First-principles data

Ag₂DyTbS₄ [Cmm2, #35] by r²SCAN → distance between the nearest silver and sulfur atoms 2.60 Å, distance between the nearest dysprosium and sulfur atoms 2.75 Å, distance between the nearest terbium and sulfur atoms 2.76 Å
C₇H₅ON [P-1, #2] by HSE → computed VBM–CBM gap 4.06 eV
InIr₅Ca₂Si₂ [P4/mbm, #127] by r²SCAN → occupation n_5d per Ir atom 8.3, barycentre of the filled part of the Ir 5d band referenced to the Fermi energy -2.68 eV, occupation n_5s per In atom 1.2, barycentre of the filled part of the In 5s band referenced to the Fermi energy -6.47 eV, occupation n_5p per In atom 2.4, barycentre of the filled part of the In 5p band referenced to the Fermi energy -3.34 eV
RhMnSrP₂ [I-4m2, #119] by r²SCAN → occupation n_3d per Mn atom 5.8, barycentre of the filled part of the Mn 3d band referenced to the Fermi energy -2.88 eV, occupation n_4d per Rh atom 8.4, barycentre of the filled part of the Rh 4d band referenced to the Fermi energy -3.45 eV, occupation n_3p per P atom 4.0, barycentre of the filled part of the P 3p band referenced to the Fermi energy -4.04 eV
In₃Pt₇ [C2/m, #12] by r²SCAN → C46 -11.6 GPa
Y2Ru3Rh [R-3m] by r²SCAN → electric field gradient V_zz at Y -0.93 ×10²¹ V/m², η_Q(Y) 0.00, electric field gradient V_zz at Ru 3.49 ×10²¹ V/m², η_Q(Ru) 0.59, Ru NQCC (absolute value) 38.8 MHz, highest Ru NQR frequency 11.0 MHz
BaCdIn2Cl6 [R-3] by r2SCAN+rVV10 → distance between the nearest cadmium and chlorine atoms 2.61 Å, distance between the nearest barium and chlorine atoms 3.05 Å, distance between the nearest indium and chlorine atoms 3.06 Å
Ga₆PtLa [P4/mmm, #123] by r²SCAN → unscreened Drude plasma energy 4.76 eV, smallest principal Drude plasma energy ħω_p 3.72 eV, lowest plasmon energy ħω_pl 14.11 eV, percentage of solar radiation absorbed by an opaque slab 38 %, visible light transmission (VLT) through a 10 nm film 19 %, width of the hyperbolic region 0.00 eV